Simulation summary

When monoclinic NiTaO4 in P2/c, #13 is calculated with r2SCAN+U, the V/N is 10.4 Å3/atom.